DFT results

- Mg5Y3 in Cmmm, Zn_Mg defect (site 3 of 3), 1 in every 20 substituted: DFT-r2SCAN density of states within about 0.4 eV of the Fermi level 0.743 states/eV per atom
- V3CrMn in C2/c, Re substituting for Mn, 1 in 6: DFT-PBEsol density of states within about 0.4 eV of the Fermi level 0.771 states/eV per atom